With r2SCAN, we obtain for Ge2SeTe [P4/mmm] (at 1.5 GPa) a volume change of -2.461 %.

With r2SCAN+D3(BJ), we obtain for MoNbS3Se [P3m1] (at a pressure of 1.5 GPa) a volume change of -2.964 %.

Calculations on In3Ni2 [P-3m1] (at a pressure of 4 GPa) with PBEsol yield a volume change of -3.277 %.

Calculations on high quartz (SiO2) (at a pressure of 6 GPa) with PBE yield a volume change of -4.259 %.

Calculations on Tl3Al3P3SbAs2 [P31m] (at 2 GPa) with PBEsol yield a volume change of -3.018 %.

Calculations on CuAl2 [I4/mmm] (at a pressure of 3 GPa) with PBEsol yield a volume change of -2.653 %.

With PBEsol, we obtain for LuCs3Cl3Br3 [R3m] (at a pressure of 0.5 GPa) a volume change of -3.697 %.

With PBE, we obtain for LaFeS3 [R3m] (at 1.5 GPa) a volume change of -4.518 %.